We ran HSE06 on Na2Ba3Po2F4 (I4/mmm) and found that its calculated least direct gap is 2.80 eV.
We ran HSE06 on rhombohedral perovskite PrAlO3 (remark: 4f levels left out) and found that its calculated least direct gap is 5.55 eV.
When Ba2CuAsF2 (R3m) is calculated with HSE06, the calculated least direct gap is 1.15 eV.
When RbB2F7 (C2) is calculated with HSE06, the calculated least direct gap is 10.36 eV.
We ran HSE06 on BiSbSe2S (P3m1) and found that its calculated least direct gap is 1.03 eV.
When ordered K0.6Na0.4F (I4/mmm) is calculated with HSE06, the calculated least direct gap is 7.89 eV.
We ran r2SCAN on CaIn2O4 (R-3m) and found that its calculated least direct gap is 1.21 eV. When CaIn2O4 (Pnma) is measured, the band gap is 3.2 eV (powder, approximate, RuO2-loaded photocatalyst).
When Sr2(S2O7)(SO4) (P1) is calculated with HSE06, the calculated least direct gap is 7.89 eV.